Calculated properties

[ωB97M-V//r2SCAN+rVV10] OH-covered amorphous SiO2 (4.1 nm⁻²), etch step (*O)2SiF2 + HF(g) → (*O)SiF3 + *OH (HF breaking the Si-O back bond; once the site has reacted with 1 HF), at a site where one Si atom starts bonded to F at 1.57, F at 1.57, O at 1.61, O at 1.61 Å, 1.45 nm² cell (remark: r2SCAN+rVV10 missed its lab check on barriers; one patch of a glass that a learned potential made; one site of one small amorphous model; the surface is metastable, as it has a lower form): activation energy Ea, referenced to the adsorbed state = 1.51 eV, ETS − E_separated reactants = 0.85 eV, reverse activation barrier, Ea,rev = 1.38 eV
[HSE06-D3(BJ)//r2SCAN+rVV10] Cl-covered Si(001)-2×1, with one C atom just under the site, reaction GeH4(g) + Cl* → H* + GeH3Cl(g) (exchange with a surface group; the two bonds swap partners) at a surface Si atom, 2.36 nm² cell (remark: not checked against measurements): Ea (relative to the adsorbed state) = 1.51 eV, ETS − E(separated reactants) = 1.31 eV, reverse barrier from the adsorbed products = 1.39 eV, overall energy barrier including desorption (largest rise from any state to a later one) = 1.51 eV
[ωB97M-V//r2SCAN+rVV10] otherwise clean GaAs(001)-β2(2×4), reaction H2(g) + Cl* → H* + HCl(g) (exchange with a surface group; the molecule's H atom bonds to the surface group's Cl atom, and the rest of the molecule stays on the surface) at a surface Ga atom at the trench's edge, a neighbouring As bears H, 2.55 nm² cell (remark: not checked against measurements): Ea (relative to the adsorbed state) = 1.64 eV, ETS − E(separated reactants) = 1.49 eV, reverse barrier from the adsorbed products = 0.87 eV, overall energy barrier including desorption (largest rise from any state to a later one) = 1.64 eV
[r2SCAN+rVV10] Si(100)(2×1)-H, one H atop each dimer atom, etch step (*O)(*Si)(*SiH)SiH + F2(g) → (*O)(*Si)SiHF + *SiHF (F2 breaking the Si-Si dimer bond; O inserted in one of its back bonds), 1.18 nm² cell (remark: this method missed its lab check on barriers; a lower path may exist; no saddle was found): transition-state energy relative to the initial state of the path = 0.00 eV
[ωB97M-V//r2SCAN+rVV10] amorphous Si3N4 with 4.3 NH2 and 4.3 NH per nm², carrying the product of Ru(chd)(CO)3 → Ru(chd)(CO)2* + CO, reaction Ru(chd)(CO)2* + H2 → Ru(chd)(CO)(H2)* + CO (with the co-reactant's H-H bond parted), 1.16 nm² cell (remark: not checked against measurements; a lower path may exist; its edge-sharing tetrahedra may be unusually reactive; one patch of a glass that a learned potential made; the slab has a lower form): activation energy Ea referenced to the adsorbed state = 1.74 eV, energy of the transition state with respect to the separated reactants = 1.51 eV
[ωB97M-V//r2SCAN+rVV10] clean w-ZnO(10-10), ligand transfer O* + NbF5 → O-NbF4* + F*, which hands F to a top Zn atom (originally bonded to 3 O), 1.34 nm² cell (remark: not checked against measurements; a higher saddle may lie on the way): activation energy Ea, referenced to the adsorbed state = 0.60 eV, ETS − E_separated reactants = -2.46 eV, reverse activation barrier, Ea,rev = 0.26 eV
[RPBE//r2SCAN+rVV10] otherwise H-terminated AlN(0001), reaction H2(g) + C2H5* → H* + C2H6(g) (exchange with a surface group; the molecule's H atom bonds to the surface group's C atom, and the rest of the molecule stays on the surface) at a surface Al atom, H on three top atoms in four, a neighbouring Al bears H, 1.00 nm² cell (remark: not checked against measurements; the saddle covers only part of the step): Ea (relative to the adsorbed state) = 0.99 eV, ETS − E(separated reactants) = 0.89 eV, Ea,rev (from an intermediate) = 1.15 eV
[r2SCAN+rVV10] hydroxylated monoclinic ZrO2 (-111) surface with a bridging OH density of 4.5 nm⁻², reaction EtOH → OEt* + H* (by O-H scission; EtOH = ethanol), 1.33 nm² cell (remark: this method missed its lab check on barriers; a lower path may exist; includes a rearrangement of the surface): activation energy Ea referenced to the adsorbed state = 0.52 eV
[r2SCAN on r2SCAN+rVV10 geometries] hydrogenated amorphous silicon carbonitride (SiCN:H) with 39% H (modelled as Si36N22C28H54), reaction Si-C + H2S → Si-SH + H-C of one molecule with one Si-C bond, at the bond with the lowest transition state found (remark: barely checked against measurements; the glass is a bond-switching model; probably about 0.2 eV too low, to judge by coupled cluster on molecules; a higher saddle may lie on the way): reaction barrier measured from the molecule's most stable state beside the bond = 1.12 eV
[PBE0-D3(BJ) on r2SCAN+rVV10 geometries] Si52N56H16 model of Si-rich a-SiN:H with 13% hydrogen content, reaction Si-N + H2O → Si-OH + H-N of one molecule with one Si-N bond, at the bond with the lowest transition state found (remark: barely checked against measurements; the glass is a bond-switching model; probably about 0.2 eV too low, to judge by coupled cluster on molecules): reaction barrier measured from the molecule's most stable state beside the bond = 0.43 eV
[optB88-vdW//r2SCAN+rVV10] amorphous HfO2 with 6.7×10¹⁴ OH/cm², reaction O-H* + MoCl5 → O-MoCl4* + HCl at a full inhibitor layer of 3-hexyne (bound by hexyne + H* → C6H11*; 2.5 per nm²), 1.19 nm² cell (remark: not checked against measurements; an unconfirmed saddle; one patch of a glass that a learned potential made; the adsorbed precursor is ionized, so this holds only at about one per cell): activation energy Ea referenced to the adsorbed state = 0.96 eV
[HSE06-D3(BJ)//r2SCAN+rVV10] (001) CuCl2, ligand transfer Cl* + Al(CH3)3 → CH3* + AlCl(CH3)2, which hands CH3 to a top Cu atom (originally bonded to 4 Cl), 1.67 nm² cell (remark: r2SCAN+rVV10 missed its lab check on barriers; a higher saddle may lie on the way; a lower magnetic state may exist; a lower path may exist; a spin crossing wasn't calculated; its electronic state is in doubt): activation energy Ea, referenced to the adsorbed state = 1.27 eV, ETS − E_separated reactants = 0.75 eV, reverse barrier from the adsorbed products = 0.44 eV, overall barrier including desorption (largest rise from any state to a later one) = 1.27 eV
[HSE06-D3(BJ)//r2SCAN+rVV10] 2×1-reconstructed clean Si(001), reaction NH3(g) → NH2* + H* (dissociative adsorption; NH2 goes to the Si atom and H to the Ge atom) at neighbouring atoms of two dimers in one row (bare Si and bare Ge), 2.36 nm² cell (remark: r2SCAN+rVV10 missed its lab check on barriers; a state with two lone dangling bonds may have a lower, spin-polarized form; the adsorbed state is at another site): Ea (relative to the adsorbed state) = 1.28 eV
[RPBE//r2SCAN+rVV10] clean Ru(10-10) surface, reaction BuSH → C4H9S* + H* (by C-H scission; BuSH = butanethiol), 0.92 nm² cell (remark: r2SCAN+rVV10 missed its lab check on barriers; its electronic state is in doubt; r2SCAN+rVV10's magnetism here may be an artefact): activation energy Ea referenced to the adsorbed state = 0.77 eV, energy of the transition state with respect to the separated reactants = 0.10 eV
[rev-vdW-DF2//r2SCAN+rVV10] clean Ge(100) surface in the p(2×2) buckled-dimer reconstruction, etch step (*Ge)2(*GeCl)GeCl → (*Ge)2GeCl2 + *Ge (Cl moving from its neighbour; once the site has reacted with 1 Cl2), 1.28 nm² cell (remark: r2SCAN+rVV10 missed its lab check on barriers): activation energy = 1.24 eV
[r2SCAN+rVV10] hydroxylated anatase TiO2(001) with 4.7 μ1-OH per nm², etch step *Ti + *OH + HBr(g) → *Ti-Br + H2O(g) (HBr turning OH into H2O), 1.28 nm² cell (remark: not checked against measurements; a barrierless path may exist; a higher saddle may lie on the way; the saddle covers only a later part of the step): transition-state energy relative to the initial state of the path = 0.30 eV, ETS − E_separated reactants = -0.32 eV
[r2SCAN+rVV10] pristine TiN(100) surface, reaction MoO2Cl* → MoO2* + Cl* (further dissociation; following MoO2Cl2 → MoO2Cl* + Cl*; the grafted Mo is bonded to one N and one Ti of the surface), 1.16 nm² cell (remark: not checked against measurements; other bonds change too): activation energy = 1.22 eV, barrier for the reverse reaction = 0.22 eV
[RPBE//r2SCAN+rVV10] otherwise clean Si(001)-(2×1) with one subsurface P atom directly below the reaction site, reaction BH2* → BH* + H* (decomposition of an adsorbed fragment; the group's H moves to a surface Si atom that is three or more bonds from its site, and its B atom bonds to a surface Si atom that is two bonds from its site) at the two atoms of one dimer (Si-BH2 and Si-H), 2.36 nm² cell (remark: r2SCAN+rVV10 missed its lab check on barriers; its electronic state is in doubt; the surface rearranged as it relaxed): activation energy = 1.23 eV, barrier for the reverse reaction = 1.09 eV
[r2SCAN+rVV10] otherwise clean Si(001)-(2×1) with one subsurface As atom directly below the reaction site, reaction Cl* + H* → HCl(g) (recombinative desorption) at the two atoms of one dimer (Si-Cl and Si-H), 2.36 nm² cell (remark: this method missed its lab check on barriers; a lower path may exist; no saddle was found): activation energy = 2.98 eV
[rev-vdW-DF2//r2SCAN+rVV10] clean Cu(100) surface, reaction MoF6 → MoF5* + F*, 1.01 nm² cell (remark: r2SCAN+rVV10 missed its lab check on barriers): activation energy Ea referenced to the adsorbed state = 1.12 eV, energy of the transition state with respect to the separated reactants = -0.01 eV
[r2SCAN+rVV10] amorphous Ta2O5 with 4.7×10¹⁴ OH/cm², reaction C5H13O3Si* + H2O → C5H14O3Si + OH* at a full inhibitor layer of trimethoxy(propyl)silane (bound by Si(nPr)(OMe)3 + H* → SiC5H13O2* + CH4O; 1.6 per nm²), 1.27 nm² cell (remark: this method missed its lab check on layers' densities and losses; one patch of a glass that a learned potential made; the slab has a lower form): activation energy Ea referenced to the adsorbed state = 1.10 eV, energy of the transition state with respect to the separated reactants = 0.55 eV, ΔEr for forming the adsorbed products from the non-interacting reactants = -0.03 eV, ΔE_rxn (separated reactants → separated products) = 1.46 eV, reaction energy for desorption of the gaseous product = 1.49 eV
[HSE06-D3(BJ)//r2SCAN+rVV10] amorphous Al2O3 with 7.2×10¹⁴ OH/cm², reaction C3H9Si* + H2O → C3H10OSi + H* at a full inhibitor layer of (dimethylamino)trimethylsilane (bound by SiMe3(NMe2) + H* → SiC3H9* + C2H7N; 2.7 per nm²), 1.11 nm² cell (remark: r2SCAN+rVV10 missed its lab check on layers' densities and losses; a higher saddle may lie on the way; a lower path may exist; one patch of a glass that a learned potential made; the slab has a lower form): activation energy Ea referenced to the adsorbed state = 1.82 eV, energy of the transition state with respect to the separated reactants = 1.06 eV
[r2SCAN on r2SCAN+rVV10 geometries] hydrogenated amorphous silicon carbonitride (SiCN:H) with 21% H (modelled as Si46N32C26H28), reaction Si-C + H2O → Si-OH + H-C of one molecule with one Si-C bond, at the bond with the lowest transition state found (remark: barely checked against measurements; the glass is a bond-switching model; this glass's gap and easiest reactions may be those of defects; probably about 0.2 eV too low, to judge by coupled cluster on molecules): reaction barrier measured from the molecule's most stable state beside the bond = 0.66 eV
[rev-vdW-DF2//r2SCAN+rVV10] Cu2O(100) with 5.6 bridging OH/nm² (model of native copper oxide), reaction O-H* + MoCl5 → O-MoCl4* + HCl at a full inhibitor layer of aniline (bound by aniline + OH* → C6H6N* + H2O; 4.2 per nm²), less one molecule per cell,, 1.43 nm² cell (remark: not checked against measurements; an unconfirmed saddle; the adsorbed precursor is ionized, so this holds only at about one per cell): activation energy Ea referenced to the adsorbed state = 1.20 eV
[RPBE//r2SCAN+rVV10] 1 ML H(fcc)/Co(0001), reaction SiMe3(NMe2) → SiMe3* + NMe2* (with further changes of bonds; SiMe3(NMe2) = (dimethylamino)trimethylsilane), 0.84 nm² cell (remark: r2SCAN+rVV10 missed its lab check on barriers): activation energy Ea referenced to the adsorbed state = 3.22 eV, energy of the transition state with respect to the separated reactants = 3.59 eV
[ωB97M-V//r2SCAN+rVV10] β-ZrF4 (100) surface, ligand transfer F* + AlCl(CH3)2 → Cl* + AlF(CH3)2, which hands Cl to a top Zr atom (originally bonded to 6 F; already with 1 Cl in place of as many F), 1.54 nm² cell (remark: r2SCAN+rVV10 missed its lab check on barriers; a higher saddle may lie on the way; a lower path may exist): activation energy Ea, referenced to the adsorbed state = 0.59 eV, ETS − E_separated reactants = -1.18 eV, reverse barrier from the adsorbed products = 0.47 eV, overall barrier including desorption (largest rise from any state to a later one) = 2.17 eV
[PBE0-D3(BJ) on r2SCAN+rVV10 geometries] amorphous Si36F8O68 representing fluorosilicate glass (SiOF) with 7 at.% F, reaction Si-F + HF → Si-F + HF of one molecule with one Si-F bond, at the bond with the lowest transition state found (remark: barely checked against measurements; the glass is a bond-switching model; probably about 0.2 eV too low, to judge by coupled cluster on molecules): reaction barrier measured from the molecule's most stable state beside the bond = 1.50 eV